crystal & case & functional & electronic density of states near the Fermi level (within about 0.2 eV) [states/eV per atom] & ⟨v_F⟩ [10⁵ m/s] \\
\hline
NaCl-type indium(II) telluride & 6 GPa & GGA-PBEsol & 0.409 & 11.20 \\